According to HSE06 on r2SCAN geometries, an O atom (bonded to 4 In at 2.10 to 2.32 Å) in amorphous In-Ga-Zn oxide (In:Ga:Zn = 10:1:1) (defect-free, quenched sample 2) (remark: such values missed their lab check; a learned potential made the glass) has a ¹⁷O quadrupolar coupling constant C_Q of -1.06 MHz.